DFT results

Within LAK on r2SCAN geometries, an O atom (bonded to 2 In and 2 Ga; 3.82 Å from the defect) at interstitial H (charge -1; as a hydroxyl; nearest metals In at 2.6 Å, In at 2.7 Å, Ga at 2.8 Å, In at 2.8 Å and In at 3.0 Å) in a-InGaZnO4 (cooling rate 270 K/ps) (remark: such values missed their lab check; a learned potential made the glass; metals trap two of the electrons, and in HSE06 such forms are almost never as stable as charge +1; includes a lasting rearrangement of the glass) is found to have a quadrupole coupling C_Q of ¹⁷O of 3.30 MHz.
NH3 on OH/H-terminated Ge(100)-(2×1), one of each per dimer, with the OH groups all on one side of the dimer row (associative (non-dissociative) adsorption at 0.78 nm⁻²) was studied in RPA@PBEsol//r2SCAN+rVV10 (remark: not checked against measurements), where its adsorption energy (negative if bound) equals -0.54 eV.
The reaction Hf-O + H2 → Hf-H + H-O of one molecule with one Hf-O bond in amorphous phase of HfO2 (one representative scissile bond (2.17 Å), attacked Hf centre bound to 7 O, leaving-group O bound to 4 Hf at 101°, 106° and 130° to the scissile bond) was studied in PBE0-D3(BJ) on r2SCAN+rVV10 geometries (remark: a learned potential made the glass), where its calculated gap of the cell at Γ (before the molecule comes) equals 6.33 eV and its calculated gap of the cell at Γ (with the molecule beside it, before it reacts) equals 6.35 eV.
the reaction CH3F* → CH3* + F* on Si-terminated C54-TiSi2(111) was studied in r2SCAN+rVV10//rev-vdW-DF2 (remark: the same calculation in rev-vdW-DF2 missed its lab check), where its activation barrier from the adsorbed reactant equals 0.91 eV and its energy of the transition state relative to the gas-phase reactant equals 0.70 eV.